DFT results

| compound | case | functional | remark | log10 of the uptake rate on Cu(111) over that on fluorinated Al2O3 (150 °C) |
|---|---|---|---|---|
| bare Cu(111) versus amorphous Al2O3 with 7.2 F per nm² | initial uptake of tetrakis(tert-butoxo)hafnium with no inhibitor, precursor at 10 Pa | transition-state theory on optB88-vdW//r2SCAN+rVV10 (no better than guessing on published processes) | r2SCAN+rVV10 missed its lab check on sticking probabilities; first steps on ideal surfaces, not a film's selectivity; one patch of a glass that a learned potential made; the slab has a lower form; this approach missed its lab check on selectivity; uptake on fluorinated Al2O3 may be too high | -0.5 |